DFT results

r²SCAN molecular dynamics run on initially clean Si(100)-p(2×2) buckled-dimer surface with Cl at a coverage of 10.2 × 10¹⁴ cm⁻², one impact of a neutral 25 eV Kr atom, θ = 0°, impact point 0.1 Å from the uppermost Si atom, impact parameter 1.85 Å to an Cl at +1.0 Å and 0.10 Å to an Si at 0 Å relative to the top, Ts = 0 K (remark: not checked against measurements; one trajectory, not a mean) finished: rotational and vibrational kinetic energy of the SiCl2 ejected from the front (as it comes clear) = 0.18 eV